DFT results

| crystal | symmetry | system | theory | remark | result |
|---|---|---|---|---|---|
| tetragonal magnesium lanthanum silicide (Mg2LaSi2) | I4/mmm | La_Mg^× center, periodic cell with 25 atoms | r²SCAN | - | DOS near E_F (about ±0.4 eV) 0.434 states/eV per atom |
| SrCu4Sn2 | I4/mcm | (101) surface, 14.0 Å film | r²SCAN | - | mean nearest-neighbour distance 2.611 Å; film thickness measured between the outermost atomic centers 12.96 Å; minimum interatomic distance 2.396 Å |
| trigonal Ga3Al2SbN3As3 | P31m | (10-10) facet, t_film = 15.4 Å | GGA-PBEsol | - | specific surface energy -0.54 J/m² |
| monoclinic LaScGeO5 | C2/c | Zr_La center, site fraction 1/4 | r²SCAN+D3(BJ) | - | net μ_spin per cell 1 Bohr magnetons; maximum site-projected spin moment 0.425 Bohr magnetons |
| trigonal barium titanium tin oxide (Ba3TiSn2O9) | P-3m1 | Pb_Sn center, site fraction 1/4 | GGA-PBEsol | - | substitutional energy 2.74 eV |
| GaBPSb | P3m1 | neutral Ga interstitial, 36-atom cell | HSE | - | calculated largest spacing between adjacent energy levels near the Fermi level 1.026 eV; calculated ε(lowest unoccupied) − ε(highest occupied) 0.000 eV |
| trigonal In2Al2NP3 | P3m1 | (11-20) facet, t_film = 5.8 Å | GGA-PBEsol | - | specific surface energy 0.81 J/m² |
| monoclinic Pb4CdSeSTe3 | Cm | - | PET-OMat-S (machine-learned potential) | - | mean atomic volume 31.3 Å³/atom |
| hexagonal dysprosium ruthenium boride (DyRu3B2) | P6/mmm | - | GGA-PBEsol | - | DOS near E_F (about ±0.4 eV) 1.373 states/eV per atom; DOS spin polarization near E_F -53.18 %; maximum site-projected spin moment 4.830 Bohr magnetons |
| hexagonal Sr2Au2PAs | P-6m2 | (11-20) facet, t_film = 8.8 Å | r²SCAN | - | mean nearest-neighbour distance 2.665 Å; film thickness measured between the outermost atomic centers 7.143 Å; minimum interatomic distance 2.391 Å |
| rhombohedral intermetallic AgCu2Sn4 | R-3m | (10-11) facet, t_film = 7.4 Å | HSE | - | DOS near E_F (about ±0.2 eV) 0.328 states/eV per atom |
| Ti3SnC | Cmcm | - | r²SCAN | - | unit-cell parameter a 3.173 Å; b-axis length 11.41 Å; lattice parameter c 8.518 Å |
| orthorhombic intermetallic Mg2YPd | Cmcm | - | GGA-PBEsol | - | formation energy -0.51 eV/atom |
| trigonal intermetallic LuPtSn | P31m | Sn_Pt^× center (next to 3 Lu and 6 Sn), vs. pure elements, 27 atoms/cell | HSE | doubtful: it includes the strain energy of another functional's geometry | E_f 3.49 eV |
| InSnI3 | Cmcm | Br substituting for I (site 2 of 2), 1 in 18 | LDA | doubtful: it includes the strain energy of another functional's geometry | substitutional energy -0.25 eV |
| cubic intermetallic CaYAuAg | F-43m | (110) facet, t_film = 5.0 Å | r²SCAN | - | specific surface energy 0.80 J/m² |
| Ti6Rh7Al16 | Fm-3m | neutral Ti vacancy, 29-atom cell | HISS | - | DOS near E_F (about ±0.4 eV) 0.375 states/eV per atom |
| monoclinic magnesium mercury oxide (MgHgO2) | C2/c | - | GGA-PBEsol | - | transverse elastic wave velocity in the polycrystal 2.230 km/s; Debye temperature derived from elastic moduli 316.4 K |
| trigonal hafnium titanium niobium nitride (HfTiNbN3) | P3m1 | (11-20) facet, t_film = 6.2 Å | r²SCAN | - | specific surface energy 2.65 J/m² |
| trigonal intermetallic Mg3Au | P31m | Ag_Au center, site fraction 1/18 | r²SCAN | doubtful: it includes the strain energy of another functional's geometry | substitutional energy 1.29 eV |
| monoclinic Be2Zn4TeSe5 | Cm | - | HSE | - | average distance d_avg from Te to the 4 nearest atoms 2.515 Å; average distance d_avg from Se to the 4 nearest atoms 2.416 Å |
| Cd3Zn2S3Te2 | I-4m2 | neutral Zn vacancy, 30-atom cell, from the pure elements | PET-MAD-S 1.6 (machine-learned potential) | - | E_f 2.59 eV |
| orthorhombic Sc2ZrNiAu2Al3 | Amm2 | (010) facet, t_film = 6.2 Å | r²SCAN | - | mean nearest-neighbour distance 2.592 Å; film thickness measured between the outermost atomic centers 4.613 Å; minimum interatomic distance 2.423 Å |
| rhombohedral strontium manganese fluoride (SrMnF6) | R-3m | - | r²SCAN | - | mean atomic volume 12.4 Å³/atom |